Simulation summary

Formula, Symmetry, Method, Formation enthalpy [eV atom⁻¹], experimental value
monoclinic Na4BiH, C2/m, r2SCAN+rVV10, -0.37, -
hexagonal LaNi2B, P6222, r2SCAN, -0.36, -
K3LaPu2Se6, C2/m, r2SCAN+rVV10, -1.92, -
hexagonal UPH, P-6m2, r2SCAN, -0.94, -
monoclinic RbBiZnTe3, P21/m, r2SCAN+rVV10, -0.65, -
orthorhombic VMoAs2, Pmc21, r2SCAN, -0.45, -
orthorhombic La2ZrTe5, Pnma, r2SCAN+rVV10, -1.58, -
rhombohedral Cs2UTa3O12, R-3m, r2SCAN, -2.92, -
orthorhombic VPd2Pt5, Pbam, r2SCAN, -0.28, -
hexagonal Ta6NiGa2, P-62m, r2SCAN, -0.26, -
monoclinic Cs3ThPu2Te6, C2/m, r2SCAN+rVV10, -1.48, -
triclinic C22H18Cr2HgO10, P-1, r2SCAN+rVV10, -0.37, -
orthorhombic Dy3Zn11, Immm, r2SCAN, -0.39, -
monoclinic BaPd4Ge, C2/m, r2SCAN, -0.51, -
K5Sb2As2, C2/m, r2SCAN+rVV10, -0.56, -
triclinic Cs2Cu3CoF10, P-1, r2SCAN+U, -2.27, -
triclinic C11H15N5O3, P-1, r2SCAN+rVV10, -0.31, -
monoclinic Sr2AlSiP, P21/m, r2SCAN+rVV10, -0.78, -
Li3Y2NpTe6, C2/m, r2SCAN+rVV10, -1.45, -
monoclinic Gd4N2Se3, C2/m, r2SCAN, -2.05, -
tetragonal neptunium disilicide, I41/amd, r2SCAN, -0.55, -
C7H7FN2S, P21/c, r2SCAN+rVV10, -0.18, -
cubic ScCo3C, Pm-3m, r2SCAN, -0.17, -
FeGa2SeS3, P1, r2SCAN, -0.71, -
orthorhombic Zn4Ga3Al4, Amm2, r2SCAN, 0.10, -
tetragonal AgAu4Zn2, I4/mmm, r2SCAN, -0.11, -
orthorhombic calcium oxide, Cmcm, r2SCAN, -3.12, "CaO (NaCl type, Fm-3m): formation enthalpy = -635.5 kJ/mol"
monoclinic Y3NiRh, P21/m, r2SCAN, -0.51, -
tetragonal Tl4ZnBr6, P4/mnc, r2SCAN+rVV10, -0.96, -
cubic ordered RuGa0.5Al0.5, Fm-3m, r2SCAN, -0.52, -
orthorhombic Sc3Mn2RhSi3, Amm2, r2SCAN, -0.84, -
trigonal HfZrBiAs, P-3m1, r2SCAN, -0.85, -